First-principles data

Mg₄TeS₃ in Amm2, no. 38
functional: DFT (PBEsol)
average high-frequency dielectric constant: 4.459
n_avg (long-wavelength limit, mean over directions): 2.112

Mg2Cd2S2TeSe in Pm
functional: DFT (PBEsol)
remark: doubtful
average high-frequency dielectric constant: 5.809
n_avg (long-wavelength limit, mean over directions): 2.410

MgCdZn4O6 in C2/m
functional: DFT (PBEsol)
remark: doubtful
average high-frequency dielectric constant: 5.282
n_avg (long-wavelength limit, mean over directions): 2.298

Mg₃ZnC₄N₈ in R3̄m, no. 166
functional: DFT (PBEsol)
average high-frequency dielectric constant: 3.798
n_avg (long-wavelength limit, mean over directions): 1.949
n_e − n_o: 0.628

Ba4Sr2N3H3 in C2/m
functional: DFT (PBEsol)
average high-frequency dielectric constant: 7.368
n_avg (long-wavelength limit, mean over directions): 2.714

Be₈SeO₇ in P3m1, no. 156
functional: DFT (PBEsol)
average high-frequency dielectric constant: 3.762
absorption edge at α = 10 μm⁻¹: 5.766 eV
reflectivity at 589 nm: 11.27 %
refractive index n (λ = 589 nm): 2.011
absorption index k at 589 nm: 0.000
refractive index n (λ = 193 nm): 2.541

SbVO4 in I41/a
functional: DFT (PBEsol)
average high-frequency dielectric constant: 9.782
n_avg (long-wavelength limit, mean over directions): 3.128

Ca₄Po₃Te in Pm3̄m, no. 221
functional: GAM
average high-frequency dielectric constant: 7.464
n_avg (long-wavelength limit, mean over directions): 2.732
n_e − n_o: 0.000